DFT results

At the r²SCAN+rVV10 level, BaCdAsF (P4/nmm, #129) shows a bulk modulus of 53 GPa. At the r2SCAN level, Ca4Hf3GeO12 (P-1, #2) shows a bulk modulus of 176 GPa. At the r²SCAN+U level, Na2FeAlO4 (P41, #76) shows a bulk modulus of 77 GPa. At the r2SCAN level, PdHf3O8 (Pnc2, #30) shows a bulk modulus of 165 GPa.